Computed values

r2SCAN meta-GGA gives Ca2N4ScTa(31-1) surface in P2/m, no. 10 (terminated by Ca2N4ScTa over Ca2N4ScTa) a mean in-plane tensile surface stress of 0.0 N/m. r2SCAN meta-GGA gives Gd3OSc(111) surface in Pm-3m, no. 221 (terminated by half a plane of O over Gd3Sc) a mean in-plane tensile surface stress of -1.0 N/m. r2SCAN meta-GGA gives CaIn4Pd(010) surface in Cmcm, no. 63 (terminated by half a plane of In over In) a mean in-plane tensile surface stress of 0.7 N/m. r2SCAN meta-GGA predicts that CrRh2Te4(20-1) surface in C2/m, no. 12 (terminated by Te over Rh) has a mean in-plane tensile surface stress of 0.9 N/m. r2SCAN meta-GGA gives AsPU(001) surface in P4/nmm, no. 129 (terminated by half a plane of As over U) a mean in-plane tensile surface stress of 0.9 N/m. r2SCAN meta-GGA gives AlCa2Pd3(10-11) surface in R-3m, no. 166 (terminated by half a plane of Pd over Ca) a mean in-plane tensile surface stress of 1.7 N/m. r2SCAN meta-GGA gives MAB phase manganese aluminium boride(001) surface (terminated by half a plane of Mn over AlB2) a mean in-plane tensile surface stress of 0.6 N/m. r2SCAN meta-GGA gives GeIrTi(100) surface in Pnma, no. 62 (terminated by Ti over Ir) a mean in-plane tensile surface stress of -2.7 N/m. r2SCAN meta-GGA predicts that C5Ti6(001) surface in C2/m, no. 12 (terminated by half a plane of C over 3 Ti) has a mean in-plane tensile surface stress of -0.8 N/m. r2SCAN meta-GGA predicts that Hf3S8Sn2(31-1) surface in C2/m, no. 12 (terminated by S over S and Hf) has a mean in-plane tensile surface stress of 0.4 N/m. r2SCAN meta-GGA gives Fe5Ga2Si(101) surface in I4/mmm, no. 139 (terminated by half a plane of Fe over half a plane of Si, half a plane of Fe and Ga) a mean in-plane tensile surface stress of 1.3 N/m. r2SCAN meta-GGA gives the (110) surface of Ti3WIr2 in Cmmm (ending in half a plane of Ti over Ir, Ti and W) a mean in-plane tensile surface stress of 2.6 N/m. r2SCAN meta-GGA gives Sc4SiTe3(100) surface in P2/c, no. 13 (terminated by half a plane of Te over 2 Sc) a mean in-plane tensile surface stress of 0.4 N/m. r2SCAN meta-GGA gives the (001) surface of LaSn in Cmcm (ending in LaSn over LaSn) a mean in-plane tensile surface stress of 1.6 N/m. r2SCAN meta-GGA gives C2Na2Pt(11-20) surface in P-3m1, no. 164 (terminated by C2Na2Pt over C2Na2Pt) a mean in-plane tensile surface stress of 0.0 N/m. r2SCAN+rVV10 gives lead diselenide(112) surface in I4/mcm, no. 140 (terminated by half a plane of Pb2Se2 over Se) a mean in-plane tensile surface stress of 0.2 N/m. r2SCAN meta-GGA predicts that the (111) surface of B-Nb2O5 in C2/c (ending in O over O and O) has a mean in-plane tensile surface stress of 1.5 N/m. r2SCAN meta-GGA predicts that AgAuP3(010) surface in C2/m, no. 12 (terminated by half a plane of Ag over 2 P) has a mean in-plane tensile surface stress of -0.1 N/m. r2SCAN meta-GGA gives ψ-Au3In2(10-10) surface (terminated by half a plane of Au over AuIn) a mean in-plane tensile surface stress of 1.1 N/m. r2SCAN meta-GGA gives C2NiSc(001) surface in P4/nmm, no. 129 (terminated by ScC over C) a mean in-plane tensile surface stress of 3.9 N/m. r2SCAN meta-GGA gives Ga5PtU(001) surface in P4/mmm, no. 123 (terminated by half a plane of Pt over 2 Ga) a mean in-plane tensile surface stress of 0.4 N/m. r2SCAN meta-GGA gives the (101) surface of Tm3Al2 in P42/mnm (ending in Al over Tm) a mean in-plane tensile surface stress of 0.5 N/m. r2SCAN meta-GGA gives Al2Fe8Si(010) surface in C2/m, no. 12 (terminated by Al2Fe8Si over Al2Fe8Si) a mean in-plane tensile surface stress of 1.8 N/m. r2SCAN meta-GGA gives AuMg2Sr(010) surface in Cmcm, no. 63 (terminated by Sr over 2 Mg) a mean in-plane tensile surface stress of 0.3 N/m. r2SCAN meta-GGA predicts that the (10-10) surface of FeNiP in P-62m (ending in Fe over P) has a mean in-plane tensile surface stress of 2.2 N/m. r2SCAN meta-GGA gives MoO6SnSr2(010) surface in P21/c, no. 14 (terminated by half a plane of O over half a plane of O and Sr2SnMoO2) a mean in-plane tensile surface stress of 0.0 N/m. r2SCAN+rVV10 gives the (100) surface of NaGaBr4 in Pnma (ending in 2 Br over Na) a mean in-plane tensile surface stress of 0.0 N/m. r2SCAN+rVV10 gives BaPdTe(10-11) surface in P63/mmc, no. 194 (terminated by half a plane of Ba over Pd) a mean in-plane tensile surface stress of -0.4 N/m. r2SCAN+rVV10 predicts that α-NaFeO2-type CeKS2(10-14) surface (terminated by S over KCe) has a mean in-plane tensile surface stress of 0.5 N/m. r2SCAN meta-GGA predicts that Co5GaY5(011) surface in Cmcm, no. 63 (terminated by Co over Y, Y, YCo2, Y and YCo2) has a mean in-plane tensile surface stress of 1.6 N/m. r2SCAN meta-GGA gives vanadium(IV) oxide(021) surface in Pbca, no. 61 (terminated by 2 O over 2 V) a mean in-plane tensile surface stress of 0.1 N/m. r2SCAN+rVV10 gives Na(CH4ON2)Cl·H2O(100) surface in C2, no. 5 (terminated by H over H and N) a mean in-plane tensile surface stress of 0.2 N/m.